Simulation summary

When Pd4SbAs in Cmc21 is calculated with r2SCAN meta-GGA, the volume-specific absorption cross-section σ<sub>abs</sub>/V of a small sphere in H₂O (400–700 nm) is 18 μm²/μm³ and the volume-specific absorption cross-section σ<sub>abs</sub>/V of a small sphere in H₂O (700–1350 nm) is 4.3 μm²/μm³.